First-principles data

zinc-blende BP (F-43m, #216), substitutional palladium impurity at the boron site / DD-RSH-CAM / emission width at 300 K (electron capture at charge +1) 0.23 eV